Simulation summary

[LDA] Ba3MgNb2O9 (barium magnesium niobium oxide) (P-3m1), -3.6% [0001] uniaxial strain: effective mass of electrons = 0.67 m_e
[PBEsol] YGa2AlN4 (yttrium gallium aluminum nitride) (Pm): effective mass of electrons = 0.19 m_e
[rev-vdW-DF2] ordered W0.5Mo0.5Se1.75Te0.25 (P3m1) (remark: doubtful): effective mass of electrons = 0.62 m_e
[r2SCAN] La2BeSb2Te (P-6m2): effective mass of electrons = 0.58 m_e
[GFN1-xTB (tight binding)] α-Si3N4: effective mass of electrons = 0.88 m_e; vs measured: Si3N4 (amorphous): electron mass = 0.5 m_e (film, approximate value)
[LDA] Ba2AlTaO6 (P4/mmm), +2% biaxial strain in the (100) plane (remark: doubtful): effective mass of electrons = 0.40 m_e
[PBEsol] Al3PAs2 (Cm) (remark: doubtful): effective mass of electrons = 0.31 m_e
[r2SCAN] Ba3HfSn2O9 (barium hafnium tin oxide) (P4/mmm): effective mass of electrons = 0.28 m_e
[PBEsol] CsO (Immm), +3% uniaxial strain along [001], other dimensions held: effective mass of electrons = 0.59 m_e
[PBE+U] MgPbSSe (P3m1): effective mass of electrons = 0.43 m_e
[r2SCAN] ScSbSeTe2, two-dimensional crystal, both in-plane lattice constants changed by +4%: effective mass of electrons = 0.29 m_e
[rev-vdW-DF2] α-MgSO4: effective mass of electrons = 0.49 m_e